First-principles data

Ru(0001), with a quarter layer of O in hcp hollows (2×2), C atom (bonded to 2 H and 2 C; one of 2 alike) of intact adsorbed BuNH2, coverage 0.99 per nm² | r2SCAN on r2SCAN+rVV10 geometries | Bader charge of C (ground state): 0.02 e | range of the initial-state C 1s shifts over the like atoms (highest less lowest): 0.17 eV
Mo(110)-(2×1) with 0.5 ML of O in threefold hollow sites, C atom (bonded to 3 H and N; one of 8 alike) of intact adsorbed Hf(NMe2)4, adsorbed at an areal density of 0.89/nm² | r2SCAN on r2SCAN+rVV10 geometries (remark: partly dissociated, with a bond stretched by over 18%; at best metastable, as a reacted form is lower) | Bader charge of C (ground state): 0.39 e | range of the initial-state C 1s shifts over the like atoms (highest less lowest): 0.54 eV